First-principles data

Q: What does DFT-PBEsol give for Ca2As3PN8 (space group P1)?
A: The transverse sound velocity vt of the polycrystalline aggregate is 3.154 km/s and the ΘD (elastic) is 441.7 K.

Task: estimate the HSE06+BSE result for Sr2CdO3 (space group P-3m1).
Answer: BSE refractive index at 589 nm 2.179